At the r²SCAN+rVV10 level, GeTe(100) (Fm-3m) with a ZrO2(001) (P4_2/nmc) overlayer shows a work of separation of 0.52 J/m², a shortest distance across of 1.91 Å and an interface dipole of -0.40 eV.

At the r²SCAN+rVV10 level, BeS(110) (F-43m) with a C(110) (Fd-3m) overlayer shows a shortest distance across of 1.76 Å.

At the dielectric-dependent PBE0 level, GaN covered by a-Dy0.8Mg0.2O1.4 (remark: a learned potential made the glass; 4f levels left out) shows a calculated insulator gap of 5.424 eV.

According to r²SCAN, β-Si3N4/Si(111) interface with Bi substituted for Si (1.95 x 10^14 cm^-2) (remark: a nearly equal site gives another shift; an idealized interface; this method failed its lab check) has a segregation energy (from the interior of Si) of -0.69 eV, a segregation energy (from the interior of β-Si3N4) of -6.76 eV, a partition energy (inside β-Si3N4 less inside Si) of 6.07 eV and a potential step from the dopant (rise of Si3N4's bands against Si's) of 0.40 eV.